1. chalcopyrite InAlAs2 (space group I-42d), Fe on In's site, in the growth that favours it most: r2SCAN+rVV10 with HSE06 band edges midgap formation energy 1.11 eV
2. Cu2HgSnTe4 (space group I-42m), (101) surface, ending in half a plane of Hg over Te: r2SCAN+rVV10 azimuthally averaged tensile surface stress 0.0 N/m
3. CuAu-type NiPt, pair of Ni_Pt and Pt_Ni antisite defects, charge: 0: r²SCAN close anti-site pair energy 0.58 eV
4. CH3N5OZn (space group Pbcm), (100) surface, ending in H over O: r2SCAN+rVV10 Δz of surface H (positive away from the slab center) 0.04 Å